Calculated properties

- Na4Al3Ge3O12Cl sodalite, temp. 600 K: DFT-r2SCAN cubic anharmonic force as a percentage of the harmonic force at classical thermal displacements 23, percent 4-phonon contribution to τ⁻¹ of heat-carrying phonons 21, percentage of κ_lat carried by phonon coherences 23